DFT results

fcc Au, hafnium on a lattice site by RPBE (remark: the same calculation in PBEsol missed its lab check) => relaxation volume 2.4 Å³, strain derivative of the formation energy under tensile biaxial strain in the (111) plane -11 meV/%, dE_f/dε (uniaxial stress ∥ [100], tensile ε > 0) -1 meV/%
GaInO4Zn (space group P2/m), missing indium atom, cation-ordered cell, minimum-energy defect configuration for every charge state by HSEsol (remark: not checked against measurements) => ΔV_rel (q = -2, EF = EV) 1.5 Å³, relaxation volume in charge state -2 with the Fermi level at the conduction band minimum -5.8 Å³
zinc-blende GeSi (space group F-43m), gallium-antimony pair (Ga_{Si}–Sb_{Si}), ordered alloy, lowest-energy configuration for each charge state by HSE06 hybrid DFT (remark: not checked against measurements) => relaxation volume in charge state 0 16.5 Å³, minimum dE_f/dε over defect orientations for biaxial tensile strain in the (001) plane, charge state 0 -115 meV/%, (dE_f/dε_∥)_max over orientations, (001) biaxial strain, tension positive, q = 0 -111 meV/%, rate of change of the formation energy with uniaxial-stress tensile strain along [110], q = 0, lowest value over orientations -55 meV/%, strain derivative of the defect formation energy for uniaxial stress along [110] (tensile strain positive), charge state 0, maximum over defect orientations -52 meV/%
monoclinic HfO2, nitrogen-silicon pair (N_{O}–Si_{Hf}), ground-state configuration in each charge state by DD-r²SCAN (remark: not checked against measurements) => ΔV_rel (q = +3, EF = EV) -3.8 Å³, relaxation volume in charge state +3 with the Fermi level at the conduction band minimum -0.1 Å³, slope of defect formation energy vs. (001) biaxial tensile strain, charge state +3, Fermi level at VBM -36 meV/%, strain derivative of the defect formation energy under uniaxial tension along [100], charge state +3, Fermi level at the VBM 16 meV/%